DFT results

TaC (Fm-3m), interstitial helium (He(i)), He at its preferred site, with 4 C and 4 Ta in its coordination shell; r2SCAN meta-GGA; smallest ħω of the three localized He modes in a rigid host lattice: 90 meV; second-lowest of the three local vibrational mode energies of He (host atoms fixed): 90 meV; energy of the highest of the three local vibrational modes of He in a frozen host lattice: 90 meV